Simulation summary

compound; space group; system; functional; result; measured
Al2 As3 P1 Sr3; C2; -; DFT-HSE06; theoretical smallest direct gap 1.871 eV; -
beta-NaFeO2-type ZnGeN₂; -; (001)-plane biaxial strain: +1.5%; B3PW91; theoretical smallest direct gap 3.447 eV; unstrained ZnGeN2 (Pna21): band gap = 3.4 eV (direct)
Li1 Na3 Te2; P-4m2; -; DFT-HSE06; theoretical smallest direct gap 3.067 eV; -
Co1 Ge2 Zr1; P4/nmm; -; r2SCAN+rVV10; density of states within about 0.2 eV of the Fermi level 0.442 states/eV per atom; -
Mg2CdZnO4; I-42m; -; LC-ωPBE; theoretical band gap 8.31 eV; -
CdMg2Zn2S2Te3; Cm; -; DFT-r2SCAN; electron effective mass 0.18 electron masses; -
Ag3 F7 Ti1; R3m; uniaxial strain ∥ [11-20]: +2%; DFT-PBEsol; volume 13.1 Å³ per atom; -
Hf1 N2 Ti3 Zr4; Fmmm; -; DFT-PBEsol; volume 16.4 Å³ per atom; -
Ag1 Sn1 Zr1; I4mm; with the lattice vectors of ZrAgAl; DFT-PBEsol; "density of states within about 0.2 eV of the Fermi level 0.526 states/eV per atom; mean Fermi velocity 4.766 10⁵ m/s; Drude plasma energy (mean over directions) 4.647 eV; Drude plasma energy (in the basal plane) 5.212 eV; Drude plasma energy (along c) 3.237 eV; resistivity times mean free path, ρλ (mean over directions) 12.77 10⁻¹⁶ Ω m²"; -
Hf1 Mo1 Pt1 Ti1; P4mm; -; DFT-r2SCAN; lowest optical phonon at the zone centre (negative if imaginary) 100.7 cm⁻¹; -
Au2 Ir1 Zn3 Zr3; P-62m; -; DFT-r2SCAN; theoretical band gap 0.00 eV; -
In2 Ni1 Pd1; Fm-3m; -; DFT-PBEsol; volume 16.1 Å³ per atom; -